We ran r²SCAN+rVV10 on the reaction In-O + H2 → In-H + H-O of one molecule with one In-O bond in non-crystalline InGaZnO4 (at one 2.09 Å bond picked for a low transition state, with the attacked In bonded to 5 O, and the leaving O to 1 Zn and 2 In at angles of 93° and 132° to the bond, with the molecule beside it, before it reacts) (remark: a learned potential made the glass; other bonds change too) and found that its Bader charge on In at the site of attack is 1.93 e, its partial charge (Bader) on the leaving O is -1.24 e, its Bader charge of the molecule-derived attacking H is 0.00 e and its AIM charge on the hydrogen atom being transferred is 0.00 e.
We ran r²SCAN+rVV10 on the reaction In-O + H2 → In-H + H-O of one molecule with one In-O bond in non-crystalline In2O3 (at one 2.11 Å bond picked as typical, with the attacked In bonded to 5 O, and the leaving O to 4 In at angles of 99°, 117° and 126° to the bond, before the molecule comes) (remark: a learned potential made the glass) and found that its Bader charge on In at the site of attack is 1.89 e and its partial charge (Bader) on the leaving O is -1.28 e.